First-principles data

free-standing HfO<sub>2</sub> slab (parent phase: tetragonal P42/nmc, orientation: (101), cation layers: 5), indexed on a 3.6 × 3.6 × 5.2 Å cell, with 2 × (O replaced by NH) on each face per 45 Å² cell
functional: PBEsol on r²SCAN+rVV10 geometries
remark: not checked against measurements
parent-crystal ΔE vs. bulk monoclinic (P21/c): 134.8 meV per cation

free-standing (111) slab of polar orthorhombic (Pca21) ZrO<sub>2</sub> with 5 cation layers, polar axis c, with 4 HF taken up on each face per 46 Å² cell
functional: LDA on r²SCAN+rVV10 geometries
remark: not checked against measurements
parent-crystal ΔE vs. bulk monoclinic (P21/c): 40.1 meV per cation

a free-standing (110) film of 2 cation layers cut from tetragonal (P42/nmc) Hf0.5Zr0.5O2, indexed on a 3.6 × 3.6 × 5.2 Å cell, Hf and Zr in alternate planes, in-plane lattice relaxed, with areas as cut, bare, held to its symmetry
functional: one-shot HSE06 on r²SCAN+rVV10 orbitals and geometries
remark: not checked against measurements
parent-crystal ΔE vs. bulk monoclinic (P21/c): 125.9 meV per cation